Within r2SCAN meta-GGA, Th2Zn2In (space group Cmmm) is found to have a product of resistivity and electron mean free path along the least favourable axis of 28.6 ×10⁻¹⁶ Ω m².
Within r2SCAN meta-GGA, BaRh<sub>6</sub>Si<sub>4</sub> (space group P-6m2, No. 187) is found to have a product of resistivity and electron mean free path along the least favourable axis of 24.9 ×10⁻¹⁶ Ω m².
Within r2SCAN meta-GGA, Sc<sub>2</sub>Zr<sub>3</sub>Zn<sub>3</sub> (space group Immm, No. 71) is found to have a product of resistivity and electron mean free path along the least favourable axis of 41.9 ×10⁻¹⁶ Ω m².
ThPd<sub>6</sub>Hg (space group P4/mmm, No. 123) was studied in r2SCAN meta-GGA, where its product of resistivity and electron mean free path along the least favourable axis equals 30.8 ×10⁻¹⁶ Ω m².
Within r2SCAN meta-GGA, Sc6IrSn2 (space group P-62m) is found to have a product of resistivity and electron mean free path along the least favourable axis of 47.5 ×10⁻¹⁶ Ω m² and a transport spin polarization P<sub>t</sub> of 5 %.
Sr<sub>2</sub>Ni<sub>4</sub>ZnGe<sub>3</sub> (space group P-4m2, No. 115) was studied in r2SCAN meta-GGA, where its product of resistivity and electron mean free path along the least favourable axis equals 23.9 ×10⁻¹⁶ Ω m².
Within r2SCAN meta-GGA, Hf<sub>2</sub>InN (space group R3m, No. 160) is found to have a product of resistivity and electron mean free path along the least favourable axis of 23.1 ×10⁻¹⁶ Ω m².
Y2Ga2Al (space group C2/m) was studied in r2SCAN meta-GGA, where its product of resistivity and electron mean free path along the least favourable axis equals 33.8 ×10⁻¹⁶ Ω m² and its transport spin polarization P<sub>t</sub> equals 13 %.
Ba<sub>3</sub>Ca<sub>4</sub>Ag<sub>4</sub> (space group Immm, No. 71) was studied in r2SCAN meta-GGA, where its product of resistivity and electron mean free path along the least favourable axis equals 29.9 ×10⁻¹⁶ Ω m².
Within r2SCAN meta-GGA, Hf<sub>2</sub>CuSb<sub>3</sub> (space group P-4m2, No. 115) is found to have a product of resistivity and electron mean free path along the least favourable axis of 38.1 ×10⁻¹⁶ Ω m².
SbAsP<sub>2</sub> (space group R3m, No. 160) was studied in r²SCAN+rVV10, where its product of resistivity and electron mean free path along the least favourable axis equals 70.3 ×10⁻¹⁶ Ω m².
Within r2SCAN meta-GGA, Zr<sub>2</sub>Fe<sub>3</sub>Cu (space group P6<sub>3</sub>/mmc, No. 194) is found to have a product of resistivity and electron mean free path along the least favourable axis of 25.1 ×10⁻¹⁶ Ω m².
AgAl (space group R-3m, No. 166) was studied in r2SCAN meta-GGA, where its product of resistivity and electron mean free path along the least favourable axis equals 11.0 ×10⁻¹⁶ Ω m².
Within r2SCAN meta-GGA, CrRh<sub>4</sub>Zn<sub>3</sub> (space group P4/mmm, No. 123) is found to have a product of resistivity and electron mean free path along the least favourable axis of 15.2 ×10⁻¹⁶ Ω m².
Within r2SCAN meta-GGA, La<sub>2</sub>IrPd (space group Amm2, No. 38) is found to have a product of resistivity and electron mean free path along the least favourable axis of 19.2 ×10⁻¹⁶ Ω m².
Within r2SCAN meta-GGA, Pd<sub>5</sub>Bi (space group Cmme, No. 67) is found to have a product of resistivity and electron mean free path along the least favourable axis of 18.1 ×10⁻¹⁶ Ω m².
Within r2SCAN meta-GGA, Sr<sub>4</sub>CaMg<sub>2</sub> (space group R-3m, No. 166) is found to have a product of resistivity and electron mean free path along the least favourable axis of 30.6 ×10⁻¹⁶ Ω m².
Within r2SCAN meta-GGA, ScNb<sub>2</sub>Fe<sub>9</sub> (space group R-3m, No. 166) is found to have a product of resistivity and electron mean free path along the least favourable axis of 28.9 ×10⁻¹⁶ Ω m² and a transport spin polarization P<sub>t</sub> of 21 %.
La<sub>2</sub>Ni<sub>3</sub>Ga<sub>5</sub> (space group Ibam, No. 72) was studied in r2SCAN meta-GGA, where its product of resistivity and electron mean free path along the least favourable axis equals 38.0 ×10⁻¹⁶ Ω m² and its transport spin polarization P<sub>t</sub> equals 0.0 %.
Within r2SCAN meta-GGA, CuSn (space group Pnma, No. 62) is found to have a product of resistivity and electron mean free path along the least favourable axis of 15.3 ×10⁻¹⁶ Ω m².
CaAu<sub>8</sub>Sb<sub>3</sub> (space group P1, No. 1) was studied in r2SCAN meta-GGA, where its product of resistivity and electron mean free path along the least favourable axis equals 29.1 ×10⁻¹⁶ Ω m².
ScZr2 (space group C2/m) was studied in r2SCAN meta-GGA, where its product of resistivity and electron mean free path along the least favourable axis equals 30.0 ×10⁻¹⁶ Ω m².
Within r2SCAN meta-GGA, LaY2In2 (space group P4/mbm) is found to have a product of resistivity and electron mean free path along the least favourable axis of 33.1 ×10⁻¹⁶ Ω m².
Ti3Mn3GeSi2 (space group P-62m) was studied in r2SCAN meta-GGA, where its product of resistivity and electron mean free path along the least favourable axis equals 50.2 ×10⁻¹⁶ Ω m² and its transport spin polarization P<sub>t</sub> equals 36 %.